First-principles data

1. Al3AsSb2 in P3m1: PBEsol+D3 elastic constant C33 118.3 GPa, elastic constant C44 27.61 GPa